First-principles data

transition-state theory on RPBE//r²SCAN+rVV10 gives the reaction PHC(CH3)3* → PC(CH3)3* + H* (decomposition of an adsorbed fragment; the group's H moves to a surface Ge atom that is three or more bonds from its site, and its P atom bonds to a surface Si atom that is two bonds from its site) at the two atoms of one dimer (Si-PHC(CH3)3 and Si-H) on otherwise adsorbate-free Si₀.₅Ge₀.₅(001) 2×1 surface, epitaxially strained to Si (−2.0%) (2.36 nm² surface cell) (remark: r2SCAN+rVV10 missed its lab check on barriers; may be too high, as neighbouring dimers tilt alike at a saddle; one random arrangement of the alloy) a log10 of the rate constant of crossing the barrier in s⁻¹ (400 °C) of 7.9, a log10 of the rate constant of crossing the barrier in s⁻¹ (600 °C) of 9.0, a log10 of the rate constant of crossing the barrier in s⁻¹ (800 °C) of 9.7 and a log10 of the rate constant of crossing the barrier in s⁻¹ (1000 °C) of 10.3.
PBEsol gives a superlattice of alternating rutile TiO₂ and GeO₂ layers in the (101) orientation (1/3 cation-layer stacking, stress-free P21/c structure, axes of ideal rutile, monodomain, clamped-cell response at 0 K) (remark: the same calculation in r2SCAN+rVV10 missed its lab check; undoped rutile TiO2 comes out much too soft) a mean static permittivity of 175, a static permittivity normal to the layers of 23.2, a static permittivity along a of 228, a static permittivity along b of 233 and a static permittivity along c of 63.2.
r²SCAN on HSE06 geometries gives Ga on Ti's site next to interstitial H in rutile TiO2 (space group P42/mnm) (charge -1, spin 1/2, about C1 symmetry, nucleus: Ti with 6 O at 1.86 to 2.05 Å, 2.88 Å from the atom with the most spin) a net spin on the atom (in its Voronoi cell) of 0.102 electrons.
r²SCAN+rVV10//rev-vdW-DF2 predicts that Ru(Me-amd)2(CO)2 adsorbed on Ru(0001) precovered with 5.7 NH per nm² (1.59 nm² cell, Me-amd: N,N'-dimethylacetamidinate) (remark: the same calculation in rev-vdW-DF2 missed its lab check on clean surfaces) has an adsorption energy (negative if bound) of -4.11 eV and a change in adsorption energy from the clean surface (positive if weaker) of 1.41 eV.
PBEsol on HSE06 geometries gives W on Hf's site next to a vacancy of O in HfZrO4 (space group Pc) (polar orthorhombic phase, Hf and Zr in alternate (001) planes, charge 0, spin 1, on the O site with 2 Hf and 2 Zr at a mean 2.19 Å, about C1 symmetry, nucleus: Hf with 7 O at 2.05 to 2.25 Å, 3.49 Å from the atom with the most spin) a net spin on the atom (in its Voronoi cell) of 0.007 electrons.
r2SCAN predicts that an added Cd atom in RuSi (space group Pm-3m) (having taken the site of one Si, which it pushed off) has a magnetic moment of Cd of 0 μB, a relaxation volume of 30.7 Å³, a shortest Cd-Ru distance of 2.67 Å and a shortest Cd-Si distance of 2.71 Å.
r²SCAN+rVV10 predicts that Mo(CO)₆ on Si(100)-(2×1) where every dimer carries one NH₂ on one atom and one H on the other, the NH₂ always on the same side of the row (associative (non-dissociative) adsorption at 0.85 nm⁻²) has a shortest nonbonded distance from adsorbate O to surface Si of 3.03 Å.
LDA gives the perovskite phase of NaTaO₃ ((001) film, +2% biaxial strain, Amm2, pseudocubic a ≤ b, single domain at 0 K, fixed strain) (remark: the same calculation in r2SCAN+rVV10 missed its lab check; the cell is polar, so this may be a frozen ferroelectric's response; its symmetry isn't settled; the soft mode is very sensitive to the pseudopotentials) a permittivity between fields of ±1 MV/cm (normal to the film) of 76.6, a polarization induced by 1 MV/cm (normal to the film) of 6.69 μC/cm² and an energy density stored at 1 MV/cm (normal to the film) of 3.10 J/cm³.
HSE06 on r²SCAN geometries gives an O atom (bonded to 1 In and 2 Ga; 3.23 Å from the defect) at interstitial H (charge -1; as a hydroxyl; nearest metals Ga at 2.3 Å, Ga at 2.3 Å, Zn at 2.8 Å, Zn at 3.0 Å and In at 3.0 Å) in amorphous In-Ga-Zn-O (In:Ga:Zn = 1:2:1) (remark: such values missed their lab check; a learned potential made the glass; metals trap two of the electrons, and in HSE06 such forms are almost never as stable as charge +1; includes a lasting rearrangement of the glass) a quadrupole coupling C_Q of ¹⁷O of 4.75 MHz.
transition-state theory on r²SCAN+rVV10 gives the etch step (*O)3SiCl + H2O(g) → (*O)2SiCl(OH) + *OH (H2O breaking the Si-O back bond) on single-silanol-terminated (101) surface of α-cristobalite SiO₂ with a hydroxyl density of 4.9 nm⁻² (1.63 nm² surface cell) (remark: this method missed its lab check on barriers; a higher saddle may lie on the way) a log10 of the rate constant of crossing the barrier in s⁻¹ (from the adsorbed state, 25 °C) of -15.9, a log10 of the rate constant of crossing the barrier in s⁻¹ (from the adsorbed state, 250 °C) of -3.7 and a log10 of the rate constant of crossing the barrier in s⁻¹ (from the adsorbed state, 600 °C) of 2.8.
r2SCAN gives interstitial hydrogen close to the interface of o-Hf₀.₅Zr₀.₅O₂(100) with amorphous Al₂O₃ (distance to interface 1 = 3.6 Å, in a-Al₂O₃, CN(O) = 1 at q = +1, CN(Al) = 2 at q = -1) (remark: one site in one model; includes a wider rearrangement of the stack; the same calculation in HSE06 missed its lab check) an effective correlation energy U (charge 0) of -2.91 eV.
PBEsol on r²SCAN geometries gives substitutional antimony on an tungsten site in a-W₄N (mean value over the sites sampled) (remark: not checked against measurements; a learned potential made the glass) a substitution energy (against bulk Sb and bulk W) of 0.99 eV.
r2SCAN predicts that platinum dialuminide (PtAl₂) (space group #225) (cubic fluorite phase, [210] tensile loading, zero lateral and shear stresses) has a volume change (at 1% tensile strain) of 0.3 %, a volume change (at 2.5% tensile strain) of 0.7 %, a volume change (at 5% tensile strain) of 1.4 % and a volume change (at 7.5% tensile strain) of 2.2 %.
HSE06 on r²SCAN geometries predicts that an H atom (neighbours Ga at 1.65 Å (which has 4 O), Ga at 1.80 Å (5 O); nearest O at 2.23 and 2.36 Å) at interstitial H (charge -1; as H on metal; nearest metals Ga at 1.7 Å, Ga at 1.8 Å, Ga at 2.6 Å, Ga at 2.9 Å and Ga at 3.2 Å) in Ga₂O₃ (amorphous) (remark: such values missed their lab check, which had only other elements; a learned potential made the glass; usually not the lowest form at this charge) has a quadrupole coupling C_Q of ²H of 0.085 MHz and a field-gradient asymmetry η of 0.05.
HSE06 ΔSCF on r²SCAN+rVV10 geometries predicts that a C atom (in CH3; bonded to 3 H, and to Zn of the surface) of reacted GaMe3 (split into C2H6Ga (on F and O) and CH3 (on Zn)) on fluorinated wurtzite ZnO(101̄0) (F coverage 11.9 nm⁻²) (areal coverage of 0.75 per square nanometer) (remark: not checked against measurements; the surface is metastable, as it has a lower form; other products may be lower) has a core-level C 1s binding-energy shift (relative to C bonded to 3 H and Ga in gaseous GaMe3) of 0.35 eV.
r²SCAN+rVV10 gives Cl-covered diamond(100) at 4.0 Cl atoms/nm², starting from the clean (2×1) symmetric-dimer surface (1.01 nm² surface cell) (remark: from a provisional projection; r2SCAN+rVV10's magnetism here may be an artefact) a mean ICOHP of the intact back bonds to C before the modification (surface C bonded to 1 Cl of the added atoms) of -12.84 eV and a mean ICOHP of the intact back bonds to C after the modification (surface C bonded to 1 Cl of the added atoms) of -10.03 eV.